At the r2SCAN+rVV10 level, single Ca atom on freestanding monolayer h-BN with a tetravacancy (one B and its three nearest neighbours missing) (at the transition state for passing through) shows a distortion energy of the sheet of 0.44 eV.

At the r2SCAN on HSE06 geometries level, the complex formed by Cl at the O position and an Al vacancy in α-Al2O3 (R-3c) (charge -1, spin 1/2, about C1 symmetry, nucleus: O with 3 Al at 1.88 to 1.95 Å, with the most spin) (remark: in a test radical the isotropic part was over 25% off the all-electron value) shows an isotropic part of the ¹⁷O hyperfine tensor of -96.2 MHz and a ¹⁷O anisotropic hfi parameter (A∥ − a)/2 of -110 MHz.

According to a collision-limit estimate on PBE0-D3(BJ), the gas-phase reaction Zr(NiPr2)4 → Zr(NiPr2)3 + NiPr2 (remark: not checked against measurements; the functionals disagree widely) has an upper bound on log10(k∞/s⁻¹) at 200 °C of -13.0, an upper bound on log10(k∞/s⁻¹) at 300 °C of -6.9 and an upper bound on log10(k∞/s⁻¹) at 400 °C of -2.7.

At the r2SCAN with HSE06 band edges level, C at the O position in cubic Sc2O3 (Ia-3) shows a ZPL for capture of a valence-band hole (initial charge state +1) of 2.87 eV, an E_rel (h⁺ capture at q = +1) of 0.99 eV, a ⟨ħω⟩ (h⁺ capture, initial q = +1) of 79 meV, a lower limit on the Huang–Rhys factor for hole capture by a center of charge +1 of 12.5, a classical activation barrier to radiationless hole capture at a centre of charge +1 of 0.89 eV and a 300 K emission peak width (FWHM) for capture of a VBM hole by the +1 charge state of 0.69 eV.